According to SevenNet-l3i5 (machine-learned potential), magnesium lead sulfide (MgPb₃S₄) (space group C2/m, no. 12) has a volume of 24.9 Å³/atom.
At the DFT-HSE06 level, Al₄NP₂Sb (space group P3m1, no. 156) shows a volume of 19.6 Å³/atom.